Simulation summary

With PBE+D3, we obtain for an isolated sheet of BiSb₃Se₃Te₃ (Pm) (1 layer thick) (remark: doubtful: it includes the strain energy of another functional's geometry) a cleaving energy of 0.4 J/m^2.
Calculations on a sheet of Sn2TeS2Se (Cm) (2 layers) with LDA yield a cleaving energy of 0.3 J/m^2.
With SevenNet-l3i5+D3(BJ) (machine-learned potential), we obtain for an isolated sheet of Al₂TeSe (R3m) (1 layer thick) a cleaving energy of 0.2 J/m^2.
With MACE-MPA-0+D3(BJ) (machine-learned potential), we obtain for a sheet of MnReS4 (P-1) (1 layer) a cleaving energy of 0.6 J/m^2.